{"formula": "YSbSe3", "sg": "#62", "case": "element: Se", "xc": "r2SCAN+D4", "energy of a vacancy of Se in a face [eV]": 1.10}